## c-In₂O₃, Os_In defect, charge +1, spin 1, on the In site with 6 O at a mean 2.18 Å, about Ci symmetry, nucleus: In with 6 O at 2.13 to 2.24 Å, 3.36 Å from the atom with the most spin, mean of 2 alike
HSE06 results
remark: rough, as it's sensitive to the k-mesh; the isotropic part lacks core polarization
principal ¹¹⁵In hyperfine value (smallest in size): -4.30 MHz
principal ¹¹⁵In hyperfine value (middle in size): -6.07 MHz
principal ¹¹⁵In hyperfine value (largest in size): -6.48 MHz